{"compound": "Nb6SnS8", "space_group": "P-3, No. 147", "method": "r²SCAN", "atomic volume [Å^3/atom]": 18.1}
{"compound": "Ir3RhSr2", "space_group": "R-3m, No. 166", "method": "r²SCAN", "magnitude of the Ir spin magnetic moment with spin-orbit coupling [μ_B]": 0.00}
{"compound": "AmCu2NaF8", "space_group": "I422, No. 97", "method": "r2SCAN+U", "average atomic basin volume of sodium from Bader analysis [Å3]": 8.0, "average atomic basin volume of copper from Bader analysis [Å3]": 10.2, "average atomic basin volume of americium from Bader analysis [Å3]": 16.6, "average atomic basin volume of fluorine from Bader analysis [Å3]": 13.6}
{"compound": "RbLiCmO3", "space_group": "Cmcm, No. 63", "method": "HSE", "calculated energy band gap [eV]": 0.69}